{"formula": "K2NaAlAs2", "sg": "Ibam", "xc": "HSE06 hybrid DFT", "calculated bandgap [eV]": 1.85}